Task: estimate the r2SCAN+rVV10 result for the ligand transfer F* + HBr → Br* + HF, which hands Br to a top Si atom (originally bonded to 3 O and 1 F) on non-crystalline SiO2 with 4.1 F atoms per square nanometre (simulation cell with a 1.45 nm² cross-section parallel to the surface) (remark: one patch of a glass that a learned potential made; the surface is metastable, as it has a lower form).
Answer: TS Bader partial charge on the reacting Si atom 3.27 e, TS Bader partial charge on the reacting F atom -0.78 e, TS Bader partial charge on the reacting H atom 0.61 e and TS Bader partial charge on the reacting Br atom -0.57 e

Task: estimate the r2SCAN+rVV10 result for the etch step (*N)2(*NH)SiF + Cl(g) → (*N)2SiClF + *NH• (Cl• breaking the Si-N back bond (to *NH), from the Si side) on β-Si3N4(0001) with 6.0 F and 6.0 NH per nm² (1.50 nm² cell) (remark: the saddle covers only a later part of the step; the saddle may be that of another motion).
Answer: TS Bader partial charge on the reacting Si atom 3.05 e, TS Bader partial charge on the reacting N atom -1.17 e and TS Bader partial charge on the reacting Cl atom -0.77 e